First-principles data

trigonal Pd3As2S8 [No. 164]
functional: r2SCAN+rVV10
mass-specific isochoric heat capacity at 298 K: 0.396 J/(g K)

monoclinic Tl2Au2P2Se6 [No. 12]
functional: HSE06+SOC
intrinsic electrical conductivity divided by the relaxation time at 900 K: 0.00066 ×10¹⁸ per Ω m s

epsilon-tantalum nitride [No. 189], T = 600 K
functional: DFT (r2SCAN)
median group velocity of heat-carrying phonons along the direction of highest thermal conductivity: 1.5 km s⁻¹
median phonon lifetime (heat-carrying modes, κ_max direction): 55 ps

tetragonal Ba2CaCr2O6 [No. 139]
functional: r2SCAN+U
u_rms,∥c(Ba, 298 K): 0.076 Å
√⟨u_⊥c²⟩ of Ba at 298 K: 0.071 Å
u_rms,∥c(Ca, 298 K): 0.081 Å
√⟨u_⊥c²⟩ of Ca at 298 K: 0.075 Å
u_rms,∥c(Cr, 298 K): 0.068 Å
√⟨u_⊥c²⟩ of Cr at 298 K: 0.058 Å